Simulation summary

PET-OMat-S (machine-learned potential) run on MgPt2Ga (P4/mmm) finished: formation enthalpy = -0.75 eV atom⁻¹
MS-B86bl run on LiLuZn (P-62m) finished: average DOS within approximately ±0.4 eV of the Fermi level = 0.792 states/eV per atom
PET-MAD-S 1.6 (machine-learned potential) run on Nb2Pt (I4/mcm, No. 140), at 9 GPa finished: average volume per atom = 17.0 Å³ per atom
PBEsol run on Ag3VSe4 (P-43m) finished: bulk modulus = 26 GPa